First-principles data

N on O's site in amorphous Ga-Zn oxide (Ga:Zn = 1:1), charge +1, as N bonded to an O, with O bonded to Ga at 2.02 Å, and N bonded to Ga at 1.92 Å, Ga at 1.93 Å, Zn at 2.01 Å by DFT (r2SCAN) (remark: a learned potential made the glass) => length of the O–N bond 1.497 Å, highest harmonic frequency from a partial Hessian of the defect atoms only 818 cm^-1, Bader charge of that O -0.87 e, Bader charge of that N -0.95 e
N on O's site in amorphous In-Zn oxide (In:Zn = 1:1), charge +1, as N bonded to an O, with O bonded to In at 2.12 Å, In at 2.27 Å, and N bonded to Zn at 1.99 Å, Zn at 2.01 Å, In at 2.15 Å by DFT (r2SCAN) (remark: a learned potential made the glass) => length of the O–N bond 1.484 Å, highest harmonic frequency from a partial Hessian of the defect atoms only 830 cm^-1, Bader charge of that O -0.87 e, Bader charge of that N -0.83 e
N on O's site in amorphous Ga-Zn oxide (Ga:Zn = 5:1), charge +1, as N bonded to an O, with O bonded to Ga at 1.85 Å, Zn at 1.95 Å, and N bonded to Ga at 1.89 Å, Ga at 1.90 Å, Zn at 2.18 Å by DFT (r2SCAN) (remark: a learned potential made the glass) => length of the O–N bond 1.513 Å, highest harmonic frequency from a partial Hessian of the defect atoms only 861 cm^-1, Bader charge of that O -0.88 e, Bader charge of that N -0.95 e
one N atom replacing one O atom in amorphous In-Zn oxide (In:Zn atomic ratio 2:1), charge +1, as N bonded to an O, with O bonded to In at 2.23 Å, In at 2.33 Å, In at 2.51 Å, and N bonded to In at 2.18 Å, In at 2.19 Å, In at 2.31 Å by DFT (r2SCAN) (remark: a learned potential made the glass) => length of the O–N bond 1.531 Å, highest harmonic frequency from a partial Hessian of the defect atoms only 742 cm^-1, Bader charge of that O -0.92 e, Bader charge of that N -0.87 e